DFT results

| compound | case | theory | remark | transition-state energy relative to the initial state, excluding zero-point energy [eV] |
|---|---|---|---|---|
| inward migration of C at Si-terminated C49-TiSi₂(021) | axes a < c < b, 1.2 C atoms/nm², from its most stable site up to 2.37 Å deep to that 2.37 to 4.73 Å deep | BEEF-vdW on rescaled rev-vdW-DF2 geometries | not checked against measurements; the real surface would probably be partly covered by its own adatoms; a lower route may have been missed; not the effective barrier, as the route passes a lower minimum that would trap the atom | 2.68 |
| outward diffusion of O at the Mo/Si-terminated tetragonal MoSi2(110) surface | the most weakly bound atom of an adsorbed layer of 9.3 O atoms/nm² (5 per cell), with the others left on the surface, from its most stable site up to 2.15 Å deep to that on the surface | rev-vdW-DF2 | not checked against measurements; metastable, as a structure with a displaced host atom lies lower; a whole plane shifted sideways, so it may depend on the slab's size; the highest saddle may be that of a move along the surface; the saddle leads to a state with a displaced host atom; the saddle leads to a state with another adatom moved; not the effective barrier, as the route passes a lower minimum that would trap the atom | 0.42 |